Calculated properties

We ran ωB97X-D3(BJ) on the transition state of the gas-phase oxidative addition Rh(CH2CHCH2)(CO) + H2S → RhH(CH2CHCH2)(SH)(CO) (singlet path) and found that its bond-breaking S···H distance is 1.87 Å, its Mayer bond order of the breaking S–H bond is 0.32, its forming Rh–S bond length is 2.31 Å, its Rh–S Mayer bond order (forming bond) is 0.80, its forming Rh–H bond length is 1.56 Å and its Rh–H Mayer bond order (forming bond) is 0.68. We ran ωB97X-D3(BJ) on RhCl(PF3) + H2S → RhH(SH)Cl(PF3) (gas phase, oxidative addition) and found that its S–H distance in the product (broken bond) is 2.67 Å, its BO_Mayer(S–H) of the broken bond in the product is 0.03, its new Rh–S bond length in the product is 2.28 Å, its Rh-S Mayer BO (bond formed, product) is 1.00, its new Rh–H bond length in the product is 1.50 Å and its Rh-H Mayer BO (bond formed, product) is 0.91. We ran ωB97X-D3(BJ) on the reactant complex of the gas-phase oxidative addition Rh(acac) + H2S → RhH(acac)(SH) (triplet; acac: acetylacetonate) and found that its length of the S–H bond that is cleaved in the reaction is 1.35 Å, its Mayer bond index of the S-H bond that the reaction cleaves is 0.95, its separation of the rhodium and sulfur atoms between which the reaction forms a bond is 2.32 Å, its Mayer bond order of the Rh–S bond formed in the reaction is 0.68, its separation of the rhodium and hydrogen atoms between which the reaction forms a bond is 2.89 Å and its Mayer bond order of the Rh–H bond formed in the reaction is 0.00.